First-principles data

Compound & System & Theory & Remark & Result \\
\hline
isolated slab with 10 metal-atom layers built from bulk ferroelectric Pca21 ZrO₂ in the (111) orientation & P along c, adsorption of 1 OH⁻ on the P+ surface and 1 H⁺ on the P− surface per 46 Å² & r2SCAN+rVV10 & not checked against measurements & d_avg(OH–cation) for 2-fold coordination at the positive polar surface 2.27 Å; mean net charge from Bader analysis of OH with 2 cation neighbours on the polarisation's positive face -0.70 e \\
a free-standing (001) film of 6 cation layers cut from monoclinic (P21/c) HfO2 & with 1 NH3 taken up on each face per 26 Å² cell & r2SCAN+rVV10 & not checked against measurements; sensitive to the arrangement of H & mean length of the bonds from μ_2-OH to cations on the higher-vacuum-level face 2.15 Å; mean Bader charge on OH coordinated to 2 cations on the higher-vacuum-level side -0.71 e \\